With HSE06-D3(BJ)//r²SCAN+rVV10, we obtain for the reaction O-AlMe(OiPr)* + N2H4 → O-Al(OiPr)(NHNH2)* + CH4 (co-reactant's ligand exchange; following O-H* + AlMe2(OiPr) → O-AlMe(OiPr)* + CH4; the grafted Al is bonded to one O and one OH of the surface) on α-cristobalite SiO$_{2}$(101) slab with 4.9 single Si–OH groups per square nanometer of surface (1.63 nm² cell) (remark: r2SCAN+rVV10 missed its lab check on barriers) an E$_{act}$ (adsorbed reactants → TS) of 1.53 eV, an E$_{TS}$ relative to the separated reactants of 0.57 eV and a backward activation energy from the adsorbed product complex of 1.36 eV.
Calculations on the etch step (*Ge)(*Si)(*SiCl)GeCl + Cl(g) → (*Ge)(*SiCl)GeCl2 + *Si• (Cl• breaking the Ge-Si back bond, from the Ge side) on (100)-(2×1) Si$_{0.5}$Ge$_{0.5}$ with one Cl on each dimer atom (at a site where one Ge atom starts bonded to Cl at 2.16, Si at 2.41, Si at 2.47, Ge at 2.44 Å, 1.22 nm² cell) with RPBE//r²SCAN+rVV10 (remark: r2SCAN+rVV10 missed its lab check on barriers; its electronic state is in doubt; one random arrangement of the alloy; other bonds change too; semilocal DFT tends to lower or remove radicals' barriers; the saddle may be that of another motion) yield an E(TS) − E(adsorbed state) of 0.31 eV, a reverse barrier from an intermediate of 1.03 eV and a largest cumulative energy rise between any state and a later one on the reaction pathway of 0.31 eV.
With rev-vdW-DF2//r²SCAN+rVV10, we obtain for the reaction Si-H* + SiH3(NiPr2) → Si-SiH3* + HNiPr2 (ligand exchange on a hydrogen-ended surface) on Si(110), with one H on each top Si atom (1.25 nm² cell) (remark: not checked against measurements) a barrier height referenced to the adsorbed state of 1.06 eV, a transition state energy with respect to the isolated reactants of 0.62 eV, a backward barrier from the adsorbed products of 0.88 eV and a maximum uphill energy along the full pathway through desorption, from any state to any later one of 1.06 eV.
With HSE06-D3(BJ)//r²SCAN+rVV10 with a ωB97M-V cluster correction, we obtain for the etch step (*N)SiCl3 + Cl2(g) → *NCl + SiCl4(g) (Cl2 breaking the last Si-N back bond; once the site has reacted with 2 HCl) on β-Si3N4(0001) with 6.0 Cl and 6.0 NH per nm² (1.50 nm² cell) (remark: r2SCAN+rVV10 missed its lab check on barriers; a lower path may exist; includes the strain of a crowded layer) an E$_{act}$ (adsorbed reactants → TS) of 2.81 eV, a barrier height relative to the separated reactants of 2.58 eV, a backward barrier from the surface-bound products of 3.64 eV and a largest forward energy span between any two states of the reaction profile, including desorption of 2.81 eV.
Calculations on the reaction GeH2* → GeH* + H* (decomposition of an adsorbed fragment; the group's H moves to a surface Ge atom that is bonded to its site) bridging neighbouring atoms of two dimers in one row (Ge and Ge) on otherwise bare Ge(001)-(2×1) (2.56 nm² cell) with HSE06-D3(BJ)//r²SCAN+rVV10 (remark: r2SCAN+rVV10 missed its lab check on barriers; other bonds change too; the surface rearranged as it relaxed) yield an activation energy of 0.39 eV and a reverse reaction barrier of 0.91 eV.